First-principles data

BaIn2Te4 (P4/nbm), neutral In vacancy (site 1 of 2), 28-atom cell
functional: DFT-PBEsol
remark: doubtful: the moment doesn't fit the electron count, so bands are partly filled on this k-mesh
net spin magnetisation per cell: 0.534 μ_B
largest local magnetic moment (spin contribution): 0.085 μ_B

Ga6N2P3As (Cm)
functional: DFT-HSE06
theoretical VBM–CBM gap: 0.37 eV

NbRh2Al, film, in (110) orientation,, about 8 Å thick
functional: BEEF-vdW
work function φ: 4.70 eV

HfZr12Zn3 (P4/mmm), neutral Hf-on-Zr antisite (site 1 of 5), 32-atom cell
functional: HISS
near-Fermi-level density of states (DOS, window half-width ≈ 0.4 eV): 0.756 states/eV per atom

HfPtS3Se (Pm), sheet, 2 layers
functional: HSE06+D3
remark: doubtful
IP: 6.61 eV

TeSO4 (Ima2)
functional: DFT-r2SCAN
hole eff. mass (directional harmonic avg.): 3.790 m_e
median optical excitation energy: 7.191 eV

Ag2CdSiSeTe3 (010) surface (Cm), 8.8 Å film
functional: DFT-HSE06
theoretical VBM–CBM gap: 1.64 eV

BaPdIn (P213)
functional: DFT-HSE06
near-Fermi-level density of states (DOS, window half-width ≈ 0.4 eV): 0.547 states/eV per atom

Nb5Si3 (I4/mcm)
functional: DFT-r2SCAN
near-Fermi-level density of states (DOS, window half-width ≈ 0.4 eV): 0.384 states/eV per atom

Sc6MoAs2 (P-62m), Ta_Sc defect (12-fold site), 1 in 18
functional: r2SCAN+rVV10
remark: doubtful: it includes the strain energy of another functional's geometry
ΔE_sub: 0.67 eV

BiInS3 (Pnma), (001) surface, 6.5 Å film
functional: SG4
EA: 3.83 eV

Y4BSe3 (Cmmm)
functional: PET-OMat-S (machine-learned potential)
enthalpy of formation: -1.48 eV atom⁻¹

NbPt12Al3 (P4/mmm), v_Pt^{0} defect (site 4 of 5), 32-atom cell
functional: HISS
near-Fermi-level density of states (DOS, window half-width ≈ 0.4 eV): 0.336 states/eV per atom

Nb2WSi2 (101) surface (P4/mbm), 9.3 Å film
functional: HISS+SOC
theoretical VBM–CBM gap: 0.00 eV

TiCoPdGa (F-43m), Ir_Co defect, 1 in 8
functional: DFT-r2SCAN
length of lattice vector a: 6.070 angstrom
mean dopant–neighbour distance over the 8 closest atoms: 2.659 angstrom
per-atom volume change ΔV/V_0: 0.856 %

MgCuSb (Pnma), Sn_Sb defect, 1 in 16
functional: DFT-r2SCAN
near-Fermi-level density of states (DOS, window half-width ≈ 0.4 eV): 0.136 states/eV per atom